{"compound": "amorphous SiCN:H with a hydrogen content of 39 at.% (simulation cell Si36N22C28H54)", "system": "reaction Si-H + NH3 → Si-NH2 + H2 of one molecule with one Si-H bond, at one 1.47 Å bond picked as typical, with the attacked Si bonded to 1 H and 3 N, and the leaving H to 1 Si, with the molecule beside it, before it reacts", "method": "r²SCAN+rVV10", "remark": "the glass is a bond-switching model", "distance from the attacked Si to the leaving H [Å]": 1.47, "distance from the attacked Si to the molecule's N [Å]": 4.74, "distance from the molecule's N to the transferred H [Å]": 1.02, "distance from the leaving H to the transferred H [Å]": 2.56}